Simulation summary

formula	symmetry	method	result
Ca3Cu2Si4	C2/m	DFT (r2SCAN)	states at the Fermi level per eV per atom of its element (Ca 3d) 0.34; states at the Fermi level per eV per atom of its element (Cu 3d) 0.13; states at the Fermi level per eV per atom of its element (Si 3p) 0.38
Ti₃Nb₃Al₂	Pmmm, No. 47	DFT (r2SCAN)	states at the Fermi level per eV per atom of its element (Ti 3d) 0.90; states at the Fermi level per eV per atom of its element (Nb 4d) 0.78; states at the Fermi level per eV per atom of its element (Al 3p) 0.32
Y₂Fe₁₂As₇	P6̄, No. 174	DFT (r2SCAN)	states at the Fermi level per eV per atom of its element (Y 4d) 0.33; states at the Fermi level per eV per atom of its element (Fe 3d) 0.69; states at the Fermi level per eV per atom of its element (As 4s) 0.018; states at the Fermi level per eV per atom of its element (As 4p) 0.19
Mn₁₃Ge₂	P1̄, No. 2	DFT (r2SCAN)	states at the Fermi level per eV per atom of its element (Mn 3d) 0.44; states at the Fermi level per eV per atom of its element (Ge 4s) 0.030; states at the Fermi level per eV per atom of its element (Ge 4p) 0.23
TbZn2	Imma	DFT (r2SCAN)	states at the Fermi level per eV per atom of its element (Tb 5d) 1.11; states at the Fermi level per eV per atom of its element (Zn 3d) 0.012
YSc₃Se₂	C2/m, No. 12	DFT (r2SCAN)	states at the Fermi level per eV per atom of its element (Y 4d) 0.47; states at the Fermi level per eV per atom of its element (Sc 3d) 0.58; states at the Fermi level per eV per atom of its element (Se 4p) 0.036
TiNiB₄	P6/mmm, No. 191	DFT (r2SCAN)	states at the Fermi level per eV per atom of its element (Ti 3d) 0.095; states at the Fermi level per eV per atom of its element (Ni 3d) 0.096; states at the Fermi level per eV per atom of its element (B 2p) 0.025
anti-ThCr2Si2-type Dy₂BiO₂	-	DFT (r2SCAN)	states at the Fermi level per eV per atom of its element (Dy 5d) 0.052; states at the Fermi level per eV per atom of its element (Bi 6s) 0.015; states at the Fermi level per eV per atom of its element (Bi 6p) 0.41; states at the Fermi level per eV per atom of its element (O 2p) 0.010
ZnInSn₂	P4/mmm, No. 123	DFT (r2SCAN)	states at the Fermi level per eV per atom of its element (Zn 3d) 0.011; states at the Fermi level per eV per atom of its element (In 5s) 0.13; states at the Fermi level per eV per atom of its element (In 5p) 0.29; states at the Fermi level per eV per atom of its element (Sn 5s) 0.082; states at the Fermi level per eV per atom of its element (Sn 5p) 0.49
Sr₂InGeS₅	Cmc2₁, No. 36	DFT (r2SCAN)	states at the Fermi level per eV per atom of its element (Sr 4d) 0.019; states at the Fermi level per eV per atom of its element (In 5s) 0.10; states at the Fermi level per eV per atom of its element (In 5p) 0.010; states at the Fermi level per eV per atom of its element (Ge 4s) 0.091; states at the Fermi level per eV per atom of its element (Ge 4p) 0.055; states at the Fermi level per eV per atom of its element (S 3p) 0.036
ScFeGe	P6̄2m, No. 189	DFT (r2SCAN)	states at the Fermi level per eV per atom of its element (Sc 3d) 0.26; states at the Fermi level per eV per atom of its element (Fe 3d) 0.33; states at the Fermi level per eV per atom of its element (Ge 4s) 0.005; states at the Fermi level per eV per atom of its element (Ge 4p) 0.077
LaIrPt	Imma, No. 74	DFT (r2SCAN)	states at the Fermi level per eV per atom of its element (La 5d) 0.60; states at the Fermi level per eV per atom of its element (La 4f) 0.090; states at the Fermi level per eV per atom of its element (Ir 5d) 0.54; states at the Fermi level per eV per atom of its element (Pt 5d) 0.31
Sr₂YHfO₆	P2₁/c, No. 14	DFT (r2SCAN)	states at the Fermi level per eV per atom of its element (Sr 4d) 0.065; states at the Fermi level per eV per atom of its element (Y 4d) 0.042; states at the Fermi level per eV per atom of its element (Hf 5d) 0.022; states at the Fermi level per eV per atom of its element (O 2p) 1.12
Sc₂Nb	C2/m, No. 12	DFT (r2SCAN)	states at the Fermi level per eV per atom of its element (Sc 3d) 0.74; states at the Fermi level per eV per atom of its element (Nb 4d) 0.73
TiPt₂Zn	I4/mmm, No. 139	DFT (r2SCAN)	states at the Fermi level per eV per atom of its element (Ti 3d) 0.32; states at the Fermi level per eV per atom of its element (Pt 5d) 0.070; states at the Fermi level per eV per atom of its element (Zn 3d) 0.003
LaCu₂Al₉	I4₁/amd, No. 141	DFT (r2SCAN)	states at the Fermi level per eV per atom of its element (La 5d) 0.79; states at the Fermi level per eV per atom of its element (La 4f) 0.18; states at the Fermi level per eV per atom of its element (Cu 3d) 0.11; states at the Fermi level per eV per atom of its element (Al 3p) 0.26